{"compound": "Zr2Br3ClI4", "space_group": "P1", "method": "HSE06+D3", "mean distance from Cl to its nearest neighbour [Å]": 2.323}
{"compound": "Cs2WOBr3Cl2", "space_group": "Fmm2", "method": "r2SCAN", "mean distance from Cl to its nearest neighbour [Å]": 2.391}